| Crystal | Symmetry | Functional | Remark | Result |
|---|---|---|---|---|
| Ba2InSbO6 | Fm-3m | G0W0 with the Wannier-Mott model (from r2SCAN) | with the binding by the Wannier-Mott model | calculated E$_{g}$^opt (G0W0+BSE) 2.96 eV; lowest zero-momentum exciton energy E$_{X}$ (G0W0/BSE) 2.96 eV |
| YIn(BO3)2 | R-3 | G0W0 with the Bethe-Salpeter equation (from r2SCAN) | estimated for the indirect exciton, with the direct one at 6.62 eV | calculated E$_{g}$^opt (G0W0+BSE) 6.15 eV |